Simulation summary

With HSE06 (partly with r²SCAN force constants) + T-matrix and Boltzmann transport, we obtain for Na substituting for Si (Na(Si)) in 4H-silicon carbide [P63mc] (4H, Si(k) site, q = -3, defect concentration 1×10²⁰ cm⁻³, free-carrier scattering neglected, directionally averaged) (remark: the same calculation in r2SCAN missed its lab check on dopants that give free carriers; the defect's scattering is probably a little low; from a small supercell, whose images affect the defect strongly) a 300 K lattice thermal conductivity with phonon MFPs boundary-limited to 20 nm of 24.9 W m-1 K-1, a 300 K lattice thermal conductivity with phonon MFPs boundary-limited to 100 nm of 53.3 W m-1 K-1 and a 300 K lattice thermal conductivity with phonon MFPs boundary-limited to 1000 nm of 106 W m-1 K-1. With r²SCAN+rVV10 + harmonic transition-state theory on rescaled r²SCAN geometries and vibrations, we obtain for interstitial O diffusion in cubic hafnium mononitride [Fm-3m] (p(H2O) = p(H2) = 1 bar, assuming a dilute solution and no compound formation) (remark: not checked against measurements) a log10 P (permeability in atoms/m/s, T = 100 °C) of -32.5, a log10 P (permeability in atoms/m/s, T = 400 °C) of -8.8 and a log10 P (permeability in atoms/m/s, T = 800 °C) of 2.3. Calculations on the reaction O-SiH(NMe2)2* + H2O + H2O → O-SiH(NMe2)(OH)* + HNMe2 + H2O (co-reactant's ligand exchange; following O-H* + SiH(NMe2)3 → O-SiH(NMe2)2* + HNMe2; the grafted Si is bonded to one O of the surface) on α-cristobalite SiO2(101) with 4.9 single silanols per nm² (1.63 nm² cell) with r²SCAN+rVV10 yield a ZPE contribution to the surface reaction barrier E_a, referenced to the adsorbed reactant of 0.07 eV, a ZPE correction to the transition state energy, referenced to the separated reactants of 0.28 eV, a zero-point correction to the co-adsorption energy of both molecules before reaction of 0.21 eV and a ZPE(separated products) − ZPE(separated reactants) of 0.08 eV. With r²SCAN+rVV10, we obtain for an unsupported 6-cation-layer slab model of the (0001) surface of α-Ga2O3 (corundum, R-3c) (top and bottom surfaces each with 1 H2O added per 22 Å², Miller indices of the 5.0 × 5.0 × 13.4 Å cell) (remark: not checked against measurements) a cation Bader charge averaged over cation layer 1 on both sides (layer 1 = outermost) of 1.95 e, a cation Bader charge averaged over cation layer 2 on both sides (layer 1 = outermost) of 1.98 e and a cation Bader charge averaged over cation layer 3 on both sides (layer 1 = outermost) of 1.97 e. With ωB97M-V/C-PCM//B3LYP-D4, we obtain for the cleavage of the Si–O bond by aqueous H2PO4⁻ in the SiF3-OSiH3 cluster model of SiO2 (3 additional explicit H₂O, etchant at 1 mol L⁻¹, associative reaction path) (remark: this method missed its lab check; no saddle was found, so a constrained structure stands in for it) a free energy of the Si–O bond-forming transition state TS1 relative to the isolated reactants at 25 °C of 27.3 kJ mol⁻¹. Calculations on the decomposition of chemisorbed or physisorbed CH3CH2CH2CH2 to surface-bound CH3CH2CH2CH and H on Al/Sc-terminated Al3Sc(111) with harmonic transition-state theory on r²SCAN+rVV10//rev-vdW-DF2 (remark: the same calculation in rev-vdW-DF2 missed its lab check on barriers) yield a decadic logarithm of the forward rate coefficient in s⁻¹ at 200 °C of 4.4, a decadic logarithm of the forward rate coefficient in s⁻¹ at 300 °C of 5.9, a decadic logarithm of the forward rate coefficient in s⁻¹ at 400 °C of 7.0 and a log₁₀(k_−1/s⁻¹), reverse step, per site with θ = 1 for each reacting adsorbate, T = 300 °C of 1.7. With rev-vdW-DF2, we obtain for the reaction CH3C(CH)O* + O* → CH3C(C)O* + OH* on the Co(0001) surface a breaking C-H bond distance at the TS of 1.49 Å, a forming H-O bond distance at the TS of 1.23 Å, a magnitude of the imaginary vibrational wavenumber at the saddle point, slab kept rigid of 1552 cm-1, a Bader charge on the adsorbate in the transition state (net) of -1.64 e and a ZPE correction to the forward barrier of -0.14 eV. With r²SCAN + a Boltzmann size-effect model, we obtain for ε-NiIn [P6/mmm] ((0001) top surface, current along [11-20], single crystal with fully diffuse surfaces) (remark: not checked against measurements; its bulk resistivity comes from a calculation that missed its lab check) a square-wire resistivity at 295 K and 5 nm linewidth of 98.2 μΩ·cm, a square-wire resistivity at 295 K and 10 nm linewidth of 63.9 μΩ·cm and a square-wire resistivity at 295 K and 20 nm linewidth of 44.6 μΩ·cm. With PBEsol on rescaled r²SCAN geometries, we obtain for a F interstitial defect (F(i)) in cubic nickel monoaluminide [Pm-3m] (HF/H2 atmosphere at 1 bar per gas, in the absence of compound formation) (remark: not checked against measurements) a common logarithm of the equilibrium F-to-host atom ratio in solid solution at 100 °C of -44.2, a common logarithm of the equilibrium F-to-host atom ratio in solid solution at 400 °C of -26.2 and a common logarithm of the equilibrium F-to-host atom ratio in solid solution at 800 °C of -17.8. Calculations on cubic platinum [Fm-3m] (pure shear stress on the (110) plane in the [001] direction) with DFT-r2SCAN (remark: a lower, probably false magnetic state was set aside) yield a stiffness of the softest long-wavelength acoustic mode at a shear strain of 3.5% of 13.4 GPa. With LAK on r²SCAN geometries, we obtain for an In atom (bonded to 5 O at 2.04 to 2.20 Å) in low-density amorphous InGaZnO4 (4.75 g/cm³) (quenched, defect-free, sample ID 6) (remark: such values missed their lab check, which had only other elements; a learned potential made the glass) a ¹¹⁵In quadrupolar coupling constant C_Q of -150 MHz. Calculations on the surface reaction TiI4* + SiH3* ⟶ TiI3* + SiH3I* on the Si-terminated C54-TiSi2(111) slab with harmonic transition-state theory on optB88-vdW//rev-vdW-DF2 (remark: the same calculation in rev-vdW-DF2 missed its lab check on barriers; a pose with a barely broken bond is lower) yield a log₁₀(k_−1/s⁻¹), reverse step, per site with θ = 1 for each reacting adsorbate, T = 300 °C of 7.0. Calculations on the reaction PO(g) → P(g) + O(g) with PBE0-D3(BJ)//ωB97X-D3(BJ) (remark: not checked against measurements) yield a bond dissociation energy (BDE) at 0 K of 5.95 eV. Calculations on cubic metallic rhodium [Fm-3m] (compression ∥ [111], all other σ_ij = 0) with DFT-r2SCAN (remark: not checked against measurements; run without spin, though a magnetic state lies lower at the highest stress; approximate; only a few wavevectors were tested) yield a soft-phonon-limited theoretical strength (true stress) of 62.1 GPa and a critical engineering compressive strain ε_c for the first lattice instability of 10.7 %. With r²SCAN+rVV10, we obtain for baddeleyite-type (P21/c) Hf0.5Zr0.5O2 with 12.5% V substitution and 3.12% charge-compensating vacancies, both as a share of cation sites (0 GPa, Zr14Hf13V4O64 quasirandom supercell, single configuration) a mean net Bader charge of V of 2.33 e, a mean net Bader charge of Hf of 2.72 e, a mean net Bader charge of Zr of 2.68 e and a mean net Bader charge of O of -1.28 e. With DFT-r2SCAN, we obtain for an O vacancy near the interface between monoclinic ZrO2(001) and amorphous SiO2, ZrO2 on top (distance to interface 1 = 4.9 Å, in a-SiO2, Si coordination number 2) (remark: one site in one model; the same calculation in HSE06 missed its lab check) an effective correlation energy U for defect charge q = +1 of -0.52 eV. With r²SCAN+rVV10, we obtain for the reaction [C5H7O2]* + Mo(cht)(CO)3 → [C5H7O2]Mo(cht)(CO)2* + CO (Mo(cht)(CO)3 = tricarbonyl(cycloheptatriene)molybdenum) at a full inhibitor layer of acetylacetone (enol) (bound by Hacac + NH2* → C5H7O2* + NH3; 3.4 per nm²) on amorphous Si3N4 with 4.3×10¹⁴ cm⁻² NH2 and 4.3×10¹⁴ cm⁻² NH (1.16 nm² of surface per supercell) (remark: an unconfirmed saddle; one patch of a glass that a learned potential made; the slab has a lower form) a q_Bader of the reacting O atom at the transition state of -1.21 e, a q_Bader of the reacting Mo atom at the transition state of 1.48 e and a q_Bader of the reacting C atom at the transition state of 1.00 e. Calculations on a full inhibitor layer of trimethoxy(phenyl)silane (bound by SiPh(OMe)3 → SiC8H11O2* + CH3O*) on clean TiN(100) (surface cell area 1.78 nm², 1.1 molecules nm⁻²) with rev-vdW-DF2//r²SCAN+rVV10 (remark: r2SCAN+rVV10 missed its lab check on layers' densities and losses; the full layer's count is a toss-up) yield a mean per-molecule reaction energy (ΔE) of -1.77 eV and a re-adsorption reaction energy of the least strongly bound molecule of -1.90 eV. With ωB97M-V//PBE0-D3(BJ), we obtain for the gas-phase reaction Zr(MeCp)(NMe2)3 → Zr(MeCp)(NMe2)2 + NMe2 (remark: not checked against measurements) a ΔH_diss(298 K) of the bond of 346.3 kJ mol⁻¹, a Δ_rG (298 K, 1 bar) of 287 kJ mol⁻¹, a Δ_rG (500 K, 1 bar) of 247 kJ mol⁻¹ and a Δ_rG (700 K, 1 bar) of 208 kJ mol⁻¹. With DFT-HSE06, we obtain for Si on Zn's site next to a vacancy of Zn in wurtzite ZnO [P63mc] (charge +1, spin 1/2, about C1 symmetry, nucleus: Zn with 4 O at 1.93 to 2.01 Å, 2.01 Å from the atom with the most spin) a ⁶⁷Zn electric quadrupole coupling e²qQ/h of 17.1 MHz, an asymmetry parameter η of 0.13, a net unpaired spin inside the atomic Voronoi polyhedron of 0.007 electrons, a s-projected spin magnetization within the atom's PAW sphere of -0.004 electrons, a PAW-sphere p spin population of the atom of -0.006 electrons and a d contribution to the site's PAW-sphere spin magnetisation of 0.018 electrons. Calculations on a free-standing 1.34 nm diameter [110] nanowire of Nb [Im-3m] (36 atoms per repeat, 300 K, current along the wire) with PBEsol on rescaled r²SCAN geometries (remark: not checked against measurements; functionals differ widely on its moments; the k-mesh may miscount a channel) yield a G_ball of 11.9 G₀, a ballistic Landauer conductance per cross-sectional area G/A of 0.674 ×10¹⁵ S/m², a ratio of ballistic conductance per cross-sectional area to that of the bulk of 0.352 and a CRTA conductivity divided by the bulk value at identical τ of 0.137. With ωB97M-V/SMD//B3LYP-D4, we obtain for the aqueous cleavage of the Ge-Ge bond of GeH3-GeH3 (a cluster model of germanium) by HF2⁻ (with 3 extra water molecules treated explicitly, 1 mol L⁻¹ etchant, direct pathway involving no adduct) (remark: this method missed its lab check; no saddle was found, so a constrained structure stands in for it) a Gibbs energy at 25 °C of transition state 1 (Ge–F formation with Ge–Ge scission) with respect to the infinitely separated reactants of 145.1 kJ mol⁻¹. Calculations on a Zn atom (with a share of the trapped electrons; neighbours O at 1.95 and 2.11 Å; H at 2.01 Å; nearest metal Ga at 2.39 Å; 1.44 Å from the defect) at an O vacancy holding one H (charge -1; as H on metal; the missing O was bonded to 1 Ga and 3 Zn; nearest metals Zn at 1.4 Å, Zn at 1.9 Å, Zn at 2.0 Å, Ga at 2.3 Å and Zn at 3.3 Å) in Ga-Zn-O in the amorphous phase (Ga:Zn at. ratio 1:5) with HSE06 ΔSCF on r²SCAN geometries (remark: not checked against measurements; a learned potential made the glass; it may ionize in a larger cell; metals trap two of the electrons, and in HSE06 such forms are almost never as stable as charge +1; without the cell's charged background, about 0.2 eV higher per unit of positive charge) yield a Zn 2p core-level binding energy shift relative to the Zn average in the defect-free film of 0.09 eV. With DFT-HSE06, we obtain for Re substituting for Ga (Re(Ga)) in wurtzite gallium(III) nitride (total magnetic moment 0 μB for q = +4 and 1 μB for q = +3) (remark: an unsure charge correction; such values missed their lab check) a ΔE_rel at q = +4, initial geometry q = +3 of 0.60 eV, a Huang–Rhys factor in charge state +4, starting from the geometry of charge state +3 of 12, a ħΩ (charge +4, +4/+3 configuration coordinate) of 44 meV, a ΔE_rel at q = +3, initial geometry q = +4 of 0.62 eV, a Huang–Rhys factor in charge state +3, starting from the geometry of charge state +4 of 12 and a ħΩ (charge +3, +4/+3 configuration coordinate) of 45 meV. With DFT-r2SCAN, we obtain for vacancy-mediated Si diffusion in hexagonal tungsten carbide [P-6m2] (substituting for C, as a complex with a vacant C site) (remark: not checked against measurements) a vacancy–solute binding energy, positive for attraction of 0.21 eV. Calculations on the Σ49 (9-14)[11-2] symmetric tilt grain boundary in bcc Ta with DFT-PBEsol (remark: not checked against measurements; may depend on the cell's size) yield a work of separation per unit area of 4.38 J m-2. Calculations on (Ba, Mo)-codoped t-ZrO2 (P42/nmc) with dopants on 6.25% and 6.25% of cation sites, respectively (0 GPa, Zr28Ba2Mo2O64 quasirandom supercell, single configuration) with r²SCAN+rVV10 (remark: not checked against measurements; the tetragonal cell is distorted, and is tetragonal only on average) yield a direction-averaged optical permittivity of 5.13. With optB88-vdW on rev-vdW-DF2 geometries, we obtain for an ordered monolayer of the sulfonic acid C10H5F17O3S (R-SO3H → RSO3* + H*, R = 1H,1H,2H,2H-perfluorodecyl, H* on a surface anion) on clean (0001) facet of α-phase Al2O3 (molecular coverage 3.41 nm⁻², 2 per periodic cell) (remark: this kind of calculation missed its lab check; such changes were mostly too negative) a change in work function after coating, taken as the vacuum-level step with band bending neglected of 0.94 eV. Calculations on Sb in place of one Si atom 0.4 Å below the Si-terminated NbSi2(10-12) surface with BEEF-vdW on rescaled rev-vdW-DF2 geometries (remark: the same calculation in rev-vdW-DF2 missed its lab check on pure metals) yield a reaction energy of Sb-for-Si substitution by SbH3 gas, with 3/2 H2(g) and solid Si as by-products of -2.04 eV and an energy of segregation from the corresponding site 4.1 Å deep to this site (negative if favorable) of -2.16 eV. With DD-RSH-CAM, we obtain for a Cu interstitial defect (Cu(i)) in B3 aluminium phosphide a d_min(Cu–P), q = +1 of 2.38 Å. Calculations on substitutional Pd on the Al sublattice paired with a single Al vacancy in cubic AlPd [P213] with DFT-r2SCAN (remark: this method missed its lab check on diffusion in compounds) yield a migration barrier of 1.17 eV and a sum of defect formation energy and migration barrier, stoichiometric crystal at 300 °C of 4.24 eV. With DFT-r2SCAN, we obtain for F trapped at a vacancy of Al in IrAl [Pm-3m] (F next to 8 Ir and 6 Al) (remark: the real crystal is probably full of vacancies, unlike this ideal one) a lowest of the three local vibrational mode energies of F (host atoms fixed) of 27 meV, an intermediate ħω of the three localized F modes in a rigid host lattice of 27 meV and a ħω_max of the three F modes (fixed host) of 27 meV.